DFT results

wurtzite gallium mononitride, complex of a Be interstitial defect and Al on the Ga site, charge +2, Cs symmetry, local vibrational mode: the highest of 10 found about its light atoms by r2SCAN (remark: further local modes may be missing) → fractional contribution of the defect's beryllium atom to the kinetic energy of the mode 0.63, fraction of the mode's kinetic energy on an N atom 1.67 Å from the defect's Be (larger fraction of 2 such atoms) 0.14, fractional contribution of the defect's aluminum atom to the kinetic energy of the mode 0.06, fraction of the mode's kinetic energy on one N atom 1.83 Å from the defect Al atom 0.04, fractional contribution to the mode's kinetic energy from the smaller contributor of 2 nitrogen atoms 1.67 Å from the defect's beryllium 0.03, vibration angle of the defect's Be atom with respect to the c-axis 87 degrees